Simulation summary

## wurtzite ZnO (space group P63mc)
DD-RSH-CAM with spin-orbit coupling results
computed smallest vertical gap relative to the band gap Eg, both from DD-RSH-CAM: 0.00 eV
inverse screening length μ: 1.39 Å⁻¹